Computed values

a Ga dangling bond (backed by three N) with added Br near the interface of SiO2 on the polar faces of GaN, 0.7 Å into the GaN from interface 1, the Ga face, (0001), of GaN against SiO2 by HSE06 (remark: one site in one model; a lower structure may be missing; the passivant also bonds to other atoms; the passivant doesn't stay bonded at the defect; the defect moves or rebonds away from this site; this method missed its lab check) -> transition level above valence band of GaN (+2/0) 0.60 eV
gallium on the silicon site near the interface of Si3N4 on polar-face GaN, a-Si3N4/GaN(0001) Ga-face, interface 1, 4.0 Å into the a-Si3N4, site bonded to 4 N by HISS (remark: one site in one model; its rebonding leaves an atom further out short of a bond; involves a charge at which the stack's own anions bond to each other; the same calculation in HSE06 missed its lab check) -> transition level above valence band of GaN (+1/-1) 1.36 eV
a Ga vacancy near the interface of HfO2 on GaN(0001), 6.1 Å into the GaN from interface 1, the Ga face, (0001), of GaN against HfO2, at a site bonded to 4 N by r2SCAN (remark: one site in one model; a metastable level in HSE06; a broken-symmetry spin state; the same calculation in HSE06 missed its lab check) -> transition level above valence band of GaN (+1/0) 0.09 eV
gallium vacancy in the vicinity of the interface between a pseudomorphic Al0.5Ga0.5N layer and GaN(0001), Al0.5Ga0.5N side, 4.1 Å from interface 1, adjacent GaN (0001) with Ga polarity, 4 N bonded site by HSE06 (remark: one site in one model; a metastable level; the defect moves or rebonds away from this site; this method missed its lab check) -> transition level above valence band of GaN (+3/+2) 1.03 eV, transition level below conduction band of GaN (+3/+2) 2.18 eV, transition level above valence band of Al0.5Ga0.5N (+3/+2) 1.30 eV, transition level below conduction band of Al0.5Ga0.5N (+3/+2) 2.85 eV
H-decorated N vacancy near the interface of Al0.25Ga0.75N grown pseudomorphically on GaN(0001), 1.6 Å into the Al0.25Ga0.75N from interface 2, the N face, (000-1), of GaN against Al0.25Ga0.75N by HISS (remark: one site in one model; a metastable level in HSE06; the passivant doesn't stay bonded at the defect; the same calculation in HSE06 missed its lab check) -> transition level above valence band of GaN (+2/+1) 2.91 eV
V_N–H pair near the Al2SiO5/GaN(0001) heterointerface, interface 2 (Al2SiO5 on N-polar GaN(000-1)), 0.8 Å into the GaN by r2SCAN (remark: one site in one model; the glass itself may hold the carrier; the passivant doesn't stay bonded at the defect; includes a wider rearrangement of the stack; its depth differs with its charge; the same calculation in HSE06 missed its lab check) -> transition level above valence band of GaN (+4/+2) 0.05 eV
interstitial O in the near-interface region of the Al2O3/GaN(0001) system, 3.8 Å into the amorphous Al2O3 from interface 1, the Ga face, (0001), of GaN against Al2O3, bonded to 2 Al + 1 Ga at charge 0, bonded to 2 Al + 1 Ga at charge -2 by HISS (remark: one site in one model; a metastable level in HSE06; the defect moves or rebonds away from this site; the same calculation in HSE06 missed its lab check) -> transition level above valence band of GaN (0/-1) 1.72 eV